Computed values

compound & case & functional & remark & distance between the attacked Si and the Br of the molecule [Å] \\
\hline
hydrogenated amorphous silicon carbide (SiC:H) with 42% H (modelled as Si40C44H60) & reaction Si-H + HBr → Si-Br + H2 of one molecule with one Si-H bond, at one 1.48 Å bond picked as typical, with the attacked Si bonded to 1 H and 3 C, and the leaving H to 1 Si, in the product & r²SCAN+rVV10 & the glass is a bond-switching model & 2.30 \\